Computed values

With r²SCAN, we obtain for Gd<sub>2</sub>Si<sub>2</sub>O<sub>7</sub> in Fd-3m, No. 227 (remark: without LO-TO splitting) a highest Γ-point phonon frequency of 741 cm^-1.
Calculations on CaLu<sub>3</sub>CO<sub>3</sub> in Pm-3m, No. 221 with r²SCAN, for the best-conducting or the mean polarisation yield an energy of the first plasmon for the polarisation of highest conductivity or averaged over polarisations of 1.86 eV.
Calculations on the (110) face of Ba<sub>2</sub>CdTaO<sub>6</sub> in Fm-3m, No. 225 with r²SCAN+D3 yield a surface energy σ of 1.1 J/m².
With r²SCAN, without spin-orbit coupling, over all directions, we obtain for LuBr<sub>3</sub> in R-3c, No. 167 a conduction-band effective mass of 0.81 m0.
Calculations on SrLaGaSnO<sub>6</sub> in P2<sub>1</sub>, No. 4 with r²SCAN yield a heat of formation of -2.7 eV/atom.
Calculations on Co3GeSi5 in Imm2 with r²SCAN yield a magnetic moment per atom of 0.0 μ_B/atom.
With HSE06, we obtain for Cu<sub>2</sub>BeGeS<sub>4</sub> in I-42m, No. 121 a heat of formation of -0.6 eV/atom.
Calculations on Li<sub>2</sub>LaAlSe<sub>4</sub> in I-42m, No. 121 with DD-r²SCANH with spin-orbit coupling yield an energy by which the lowest direct gap exceeds the band gap with the DD-r2SCANH functional of 0.29 eV.
Calculations on VH in Cccm, No. 66 with r²SCAN yield a max. atomic moment of 1.14 Bohr magnetons and an absolute spin polarisation at the Fermi level of 0.00 %.
With strained cells' levels (r²SCAN, without spin-orbit coupling), we obtain for RbRaYWO<sub>6</sub> in F-43m, No. 216 (temperature: 900, bands: hse06, carriers: electrons, doping: 19) an electron deformation potential of 0.6 eV.
Calculations on PbPoSe<sub>3</sub> in R3m, No. 160 with HSE06 with spin-orbit coupling yield a HSE06+SOC band gap of 0.00 eV.
With PBEsol, we obtain for the (021) face of Pd<sub>4</sub>H<sub>3</sub> in Cmmm, No. 65 a surface energy σ of 1.0 J/m².
With r²SCAN, we obtain for ordered Cd<sub>0.5</sub>Zn<sub>0.5</sub>Sb<sub>1.5</sub>As<sub>0.5</sub> in P4<sub>1</sub>, No. 76 an elastic shear modulus of 21 GPa and a tensile modulus of 55 GPa.
Calculations on ZnSi<sub>3</sub>ON<sub>4</sub> in Cc, No. 9 (temperature: 300, grain: 20) with r²SCAN yield a κ<sub>L</sub> along c at room temperature (r2SCAN-BTE) of 22.63 W/(m K).
Calculations on KBa2Nb4O12 in I4/mmm with G0W0 from r²SCAN yield a band narrowing at E<sub>F</sub> from r2SCAN to G0W0 of 2 %, a G0W0 occupied bandwidth (r2SCAN starting point) of 0.49 eV and a quasiparticle residue Z<sub>F</sub> at the Fermi surface in G₀W₀ starting from r2SCAN of 0.63.
Calculations on BeP<sub>2</sub>N<sub>4</sub> in I-42d, No. 122 (temperature: 300, grain: 20) with Boltzmann equation in r²SCAN yield a BTE-calculated mean phonon thermal conductivity κ<sub>ph</sub> at room temperature using the r²SCAN functional of 150.99 W/(m K), a lattice thermal conductivity along the least conductive direction at room temperature (BTE, r2SCAN) of 149.94 W/(m K), a highest-to-lowest directional ratio of lattice thermal conductivity κ<sub>l</sub> at room temperature obtained by solving the BTE with r2SCAN force constants of 1.02, a r2SCAN BTE mode-averaged phonon linewidth normalized by frequency at room temperature of 0.16 %, a r2SCAN BTE coherent share of κ<sub>lat</sub> at room temperature of 0.47 % and an average lattice thermal conductivity at room temperature for a grain size of 20 nm (r2SCAN) of 19.6 W/(m K).